Computed values

Q: What does PBEsol ΔSCF on r2SCAN+rVV10 geometries give for a C atom (in C2H5; bonded to 2 H and C, and to Si of the surface) of reacted GaEt3 (split into C4H10Ga (on O) and C2H5 (on Si)) on dried amorphous SiO2, with strained, exposed Si and 1.4 free OH per nm² (coverage 0.69 per nm²) (remark: not checked against measurements; one small patch, and a learned potential made the glass; the surface is metastable, as it has a lower form; other products may be lower)?
A: The core-level C 1s binding-energy shift (relative to C bonded to 2 H, C and Ga in gaseous GaEt3) is 0.79 eV.